When chalcopyrite AlCuSe₂ is calculated with vdW-DF-cx, the ΔEf is -0.60 eV/atom.